{"formula": "initially clean MgO(100) in which O is replaced by 2 F, 0.7 per square nanometre", "case": "recoil ejection of MgF2 from the surface, MgF2 (bridging ligands included) given a 11.7 eV kick normal to and out of the surface, 4 Mg-O and 5 F-Mg bonds to the surface, Mg lying 1.41 Å below the top atom, 1.41 nm² lateral cell, 0 K, one MD run", "xc": "r2SCAN molecular dynamics", "attractive force drawing MgF2 back to the surface after 110.67 fs [eV/Å]": 0.61}